Formula  Symmetry  System  Theory  Result
sudovikovite (platinum(IV) selenide)  -  -  rev-vdW-DF2  density of states within about 0.2 eV of the Fermi level 0.284 states/eV per atom; mean Fermi velocity 4.327 10⁵ m/s
Cu4Ni2Pd  P-1, triclinic  -  HSE06 hybrid DFT  density of states within about 0.2 eV of the Fermi level 0.372 states/eV per atom
AgAu2Sn6  C2/m, monoclinic  -  SCAN+rVV10  density of states within about 0.2 eV of the Fermi level 0.400 states/eV per atom
P4SbY5  R-3m, rhombohedral  (10-10)-plane biaxial strain: -4.5%, cell clamped out of plane  r2SCAN meta-GGA  density of states within about 0.2 eV of the Fermi level 0.144 states/eV per atom; energy relative to the unstrained cell 70.85 meV/atom; mean in-plane stress, positive in tension -11.39 GPa
LaMg5  P4/mmm, tetragonal  -  r2SCAN meta-GGA  density of states within about 0.2 eV of the Fermi level 0.442 states/eV per atom
Al2MnTa  P4/mmm, tetragonal  in the VMnAl2 lattice  PBEsol+SOC  density of states within about 0.2 eV of the Fermi level 0.539 states/eV per atom; largest spin moment on one atom 2.007 μB; largest orbital moment on one atom, in size 0.039 μB
AgCu4NiSn2  Pm, monoclinic  -  WC  density of states within about 0.2 eV of the Fermi level 0.391 states/eV per atom
Re3Si  Fm-3m, cubic  -  HSE06 hybrid DFT  density of states within about 0.2 eV of the Fermi level 0.487 states/eV per atom; mean Fermi velocity 4.624 10⁵ m/s; shear modulus (Hill average) 66.47 GPa; Young's modulus (Hill average) 187.6 GPa; elastic constant C11 444.7 GPa; elastic constant C12 304.6 GPa
Cu2HgO2Se2Sr2  I4/mmm, tetragonal  -  HSE06 hybrid DFT  density of states within about 0.2 eV of the Fermi level 0.028 states/eV per atom
Ti5W4Ir  P4/mmm  -  DFT-LDA  density of states within about 0.2 eV of the Fermi level 1.220 states/eV per atom
CoZnZr2  P4/mmm, tetragonal  in the Ti2CoZn lattice  r2SCAN meta-GGA  density of states within about 0.2 eV of the Fermi level 0.684 states/eV per atom; mean Fermi velocity 3.536 10⁵ m/s
CuLa2Sn6  Amm2, orthorhombic  biaxially strained by +2% in the (001) plane  r2SCAN meta-GGA  density of states within about 0.2 eV of the Fermi level 0.285 states/eV per atom; energy relative to the unstrained cell 7.752 meV/atom; mean in-plane stress, positive in tension 2.312 GPa
HgNTa3  Cmcm, orthorhombic  -  GGA-PBEsol  density of states within about 0.2 eV of the Fermi level 0.463 states/eV per atom; shear modulus (Hill average) 73.44 GPa; Young's modulus (Hill average) 198.3 GPa; Poisson's ratio (Hill average) 0.350; longitudinal speed of sound in a polycrystal 4.402 km/s; transverse speed of sound in a polycrystal 2.113 km/s
AsIn3Sb2  Cm, monoclinic  +0.8% uniaxial deformation along [010]  r2SCAN meta-GGA  density of states within about 0.2 eV of the Fermi level 0.378 states/eV per atom
U4Ir4TlIn  P4/m  +2.25% biaxial strain in the (001) plane  DFT-LDA  density of states within about 0.2 eV of the Fermi level 2.014 states/eV per atom; spin polarisation near the Fermi level 35.26 %; largest spin moment on one atom 0.500 μB
AlCoIrNb  P42/mmc, tetragonal  -  GGA-PBEsol  density of states within about 0.2 eV of the Fermi level 0.648 states/eV per atom; spin polarisation near the Fermi level 0.97 %; largest spin moment on one atom 1.299 μB